Computed values

When a short-circuited Mo(111)/Hf0.5Zr0.5O2(001)/Mo(111) capacitor with a polar Pca2_1 film (8 cation layers thick, ordered alloy, bcc Mo strained to match the film, abrupt interfaces, single domain, polarization referenced to cubic fluorite) is calculated with PBEsol on r2SCAN+rVV10 geometries (remark: not checked against measurements; the electrode is strained by up to 6.3%; an electrode reconstructed), the Ez in the film (+z along the out-of-plane polarization) is 4.1 MV/cm.
When a capacitor at V = 0 (film: wurtzite Al0.75Sc0.25N (0001), both electrodes: TaC (111) with Ta termination) (monodomain ordered-alloy ferroelectric (zigzag minority-cation chains) 8 cation layers thick, B1 TaC constrained to its in-plane lattice, abrupt interfaces) is calculated with PBEsol on r2SCAN+rVV10 geometries (remark: not checked against measurements), the Ez in the film (+z along the out-of-plane polarization) is -4.8 MV/cm.
When a short-circuited SrRuO3/BaTiO3/SrRuO3 (001) capacitor with a tetragonal P4mm film and RuO2-terminated electrodes (17 cation planes thick, ending in BaO, cubic perovskite SrRuO3 strained to fit the film, abrupt single-domain model, with Ca in place of all the outermost cations at its top interface, polarized away from the top interface) is calculated with TASK on r2SCAN+rVV10 geometries (remark: not checked against measurements; sensitive to spin; a band edge is near the Fermi level in r2SCAN+rVV10, so carriers may spill into the film), the Ez in the film (+z along the out-of-plane polarization) is -2.7 MV/cm.
When a shorted capacitor of polar (Pca21) Hf0.5Zr0.5O2 (111) between Ru(0001) electrodes (6 cation planes thick, ordered alloy, hcp Ru strained to fit the film, abrupt single-domain model, polarization counted from cubic fluorite, with 1/2 O removed and 1/2 F added for each outermost cation at its top interface, polarized toward the top interface) is calculated with TASK on r2SCAN+rVV10 geometries (remark: not checked against measurements), the Ez in the film (+z along the out-of-plane polarization) is 0.8 MV/cm.
When a capacitor at V = 0 (film: wurtzite Al0.67Sc0.33N (0001), both electrodes: TaN (111) with N termination) (monodomain ordered-alloy ferroelectric (zigzag minority-cation chains) 8 cation layers thick, B1 TaN constrained to its in-plane lattice, abrupt interfaces) is calculated with PBEsol in Quantum ESPRESSO on r2SCAN+rVV10 geometries (remark: not checked against measurements; the electrode is strained by up to 5.4%; an electrode reconstructed), the Ez in the film (+z along the out-of-plane polarization) is -0.4 MV/cm.
We ran RPBE on r2SCAN+rVV10 geometries on a short-circuited SrRuO3(001)/wurtzite Al0.67Sc0.33N(0001)/SrRuO3(001) capacitor with RuO2-terminated electrodes (8 cation planes thick, ordered alloy with zigzag chains of the rarer cation, cubic perovskite SrRuO3 strained to fit the film, single domain) (remark: not checked against measurements; the electrode is strained by up to 6.2%; an electrode reconstructed; an interface reacted; a band edge is near the Fermi level in r2SCAN+rVV10, so carriers may spill into the film) and found that its Ez in the film (+z along the out-of-plane polarization) is -7.2 MV/cm.
When a short-circuited W(110)/Hf0.5Zr0.5O2(001)/W(110) capacitor with a polar Pca2_1 film (bcc tungsten constrained to the film's in-plane cell, ordered alloy 8 cationic layers thick held at +1% biaxial strain, one domain, sharp interfaces, polarization defined against the cubic fluorite parent) is calculated with TASK on r2SCAN+rVV10 geometries (remark: not checked against measurements), the Ez in the film (+z along the out-of-plane polarization) is 2.0 MV/cm.
We ran r2SCAN+rVV10 on a short-circuited SrRuO3/PbTiO3/SrRuO3 (001) capacitor with a tetragonal P4mm film and SrO-terminated electrodes (17 cation planes thick, ending in TiO2, cubic perovskite SrRuO3 strained to fit the film, abrupt single-domain model, with Al in place of all the outermost cations at its top interface, polarized toward the top interface, reached by spontaneous reversal from the opposite polarity) (remark: not checked against measurements; sensitive to spin; carriers spilled into the film in r2SCAN+rVV10, so barriers and fields reflect a pinned band edge, not the interface) and found that its Ez in the film (+z along the out-of-plane polarization) is -2.9 MV/cm.
We ran LDA on r2SCAN+rVV10 geometries on a short-circuited capacitor of tetragonal P4mm KNbO3(001) with Ni-terminated NiAl(001) electrodes (monodomain ferroelectric of 17 cation planes with KO terminations, CsCl-type NiAl epitaxially strained to it, atomically sharp interfaces) (remark: not checked against measurements; a band edge is near the Fermi level in r2SCAN+rVV10, so carriers may spill into the film) and found that its Ez in the film (+z along the out-of-plane polarization) is -2.3 MV/cm.
When the Al(111)/w-Al0.67Sc0.33N(0001)/Al(111) capacitor in short circuit (8 cation planes thick, ordered alloy with zigzag chains of the rarer cation, fcc Al strained to fit the film, abrupt single-domain model, with 1/3 N removed for each outermost cation at its top interface, polarized toward the top interface) is calculated with TASK on r2SCAN+rVV10 geometries (remark: not checked against measurements; an electrode reconstructed), the Ez in the film (+z along the out-of-plane polarization) is -2.0 MV/cm.
We ran r2SCAN+rVV10 on a shorted PbTiO3-based FeCAP (P4mm phase, (001) orientation) with Pt(001) electrodes (25 cation planes thick, ending in PbO, fcc Pt strained to fit the film, abrupt single-domain model) (remark: not checked against measurements) and found that its Ez in the film (+z along the out-of-plane polarization) is -0.7 MV/cm.
We ran r2SCAN+rVV10 on the Au(111)/w-ZnO(0001)/Au(111) capacitor in short circuit (ferroelectric: 8 cation layers, single domain, electrodes: FCC Au strained to the ferroelectric, interfaces: abrupt) (remark: not checked against measurements; an electrode reconstructed; carriers spilled into the film in r2SCAN+rVV10, so barriers and fields reflect a pinned band edge, not the interface) and found that its Ez in the film (+z along the out-of-plane polarization) is -3.2 MV/cm.
We ran RPBE on r2SCAN+rVV10 geometries on a short-circuited Cu(110)/Hf0.5Zr0.5O2(001)/Cu(110) capacitor with a polar Pca2_1 film (single-domain ordered-alloy film of 8 cation layers, abrupt interfaces, fcc-Cu coherently strained to the film, cubic fluorite as the polarization reference) (remark: not checked against measurements) and found that its Ez in the film (+z along the out-of-plane polarization) is 0.7 MV/cm.